compound; symmetry; functional; DOS near EF (about ±0.4 eV) [states/eV per atom]
CoNi3Si8; C2/m, #12; DFT (PBE); 0.184